LDA predicts that a bilayer of ZrSSe (S-Zr-Se from the bottom) on HfSe2 midway between AbC AbC and AbC BcA stacking (sites lettered from the bottom, anions in capitals, strained to a common lattice) (remark: not checked against measurements; rough, as the gap is nearly or fully closed) has a relative energy with respect to AbC AbC stacking of 34.88 meV per unit cell, a vertical distance between the nearest atomic planes of adjacent layers of 2.997 Å and an electrostatic potential jump from the vacuum below to the vacuum above of -125.8 mV.
ωB97M-V/SMD//B3LYP-D4 predicts that the Si(OSiH3)2F-OSiH3 + H2O Si-O bond-cleavage step in water with CH3COOH help, on a cluster model of SiO2 (1 M etchant, 3 more waters treated explicitly, associative channel, distinct from the lowest-lying path found) (remark: this method missed its lab check) has a Gibbs free energy barrier at 25 °C (largest rise from the reactants or any preceding minimum) of 66.4 kJ/mol.